Calculated properties

## gaseous FeCl(CO)3, name: tricarbonylchloroiron
binary-encounter-Bethe (BEB) theory on G0W0 levels//ωB97X-D3(BJ) results
remark: not checked against measurements; a ground state's spin is unsure
total electron-impact ionization cross section at 10 eV: 0.198 Å²
total electron-impact ionization cross section at 12 eV: 0.872 Å²
total electron-impact ionization cross section at 15 eV: 2.14 Å²
total electron-impact ionization cross section at 20 eV: 4.74 Å²
total electron-impact ionization cross section at 30 eV: 9.53 Å²
total electron-impact ionization cross section at 50 eV: 14.1 Å²

## gaseous Pt(CO)3, name: tricarbonylplatinum
binary-encounter-Bethe (BEB) theory on G0W0 levels//ωB97X-D3(BJ) results
remark: not checked against measurements
total electron-impact ionization cross section at 10 eV: 0.174 Å²
total electron-impact ionization cross section at 12 eV: 1.07 Å²
total electron-impact ionization cross section at 15 eV: 2.44 Å²
total electron-impact ionization cross section at 20 eV: 5.19 Å²
total electron-impact ionization cross section at 30 eV: 9.92 Å²
total electron-impact ionization cross section at 50 eV: 14.1 Å²

## gaseous VH4, name: vanadium tetrahydride
binary-encounter-Bethe (BEB) theory on G0W0 levels//ωB97X-D3(BJ) results
remark: not checked against measurements
total electron-impact ionization cross section at 10 eV: 0.00233 Å²
total electron-impact ionization cross section at 12 eV: 0.149 Å²
total electron-impact ionization cross section at 15 eV: 1.18 Å²
total electron-impact ionization cross section at 20 eV: 2.72 Å²
total electron-impact ionization cross section at 30 eV: 4.52 Å²
total electron-impact ionization cross section at 50 eV: 5.70 Å²

## gaseous GeF(NH2)2, name: diamidofluorogermanium
binary-encounter-Bethe (BEB) theory on G0W0 levels//ωB97X-D3(BJ) results
remark: not checked against measurements
total electron-impact ionization cross section at 10 eV: 0.105 Å²
total electron-impact ionization cross section at 12 eV: 0.493 Å²
total electron-impact ionization cross section at 15 eV: 1.38 Å²
total electron-impact ionization cross section at 20 eV: 3.35 Å²
total electron-impact ionization cross section at 30 eV: 6.39 Å²
total electron-impact ionization cross section at 50 eV: 9.09 Å²

## gaseous Mn(NH2)(CO)3, name: amidotricarbonylmanganese
binary-encounter-Bethe (BEB) theory on G0W0 levels//ωB97X-D3(BJ) results
remark: not checked against measurements
total electron-impact ionization cross section at 10 eV: 0.344 Å²
total electron-impact ionization cross section at 12 eV: 0.984 Å²
total electron-impact ionization cross section at 15 eV: 1.95 Å²
total electron-impact ionization cross section at 20 eV: 4.72 Å²
total electron-impact ionization cross section at 30 eV: 9.49 Å²
total electron-impact ionization cross section at 50 eV: 14.0 Å²

## gaseous Mn(OH)(hfac), name: (hexafluoroacetylacetonato)(hydroxo)manganese
binary-encounter-Bethe (BEB) theory on Hartree-Fock orbitals with an ωB97M-V threshold results
remark: not checked against measurements
total electron-impact ionization cross section at 10 eV: 0.00784 Å²
total electron-impact ionization cross section at 12 eV: 0.199 Å²
total electron-impact ionization cross section at 15 eV: 0.911 Å²
total electron-impact ionization cross section at 20 eV: 2.85 Å²
total electron-impact ionization cross section at 30 eV: 8.30 Å²
total electron-impact ionization cross section at 50 eV: 14.9 Å²

## gaseous IrHCl3, name: trichlorohydridoiridium
binary-encounter-Bethe (BEB) theory on G0W0 levels//ωB97X-D3(BJ) results
remark: not checked against measurements
total electron-impact ionization cross section at 10 eV: 0.0301 Å²
total electron-impact ionization cross section at 12 eV: 0.556 Å²
total electron-impact ionization cross section at 15 eV: 2.53 Å²
total electron-impact ionization cross section at 20 eV: 6.70 Å²
total electron-impact ionization cross section at 30 eV: 12.0 Å²
total electron-impact ionization cross section at 50 eV: 16.0 Å²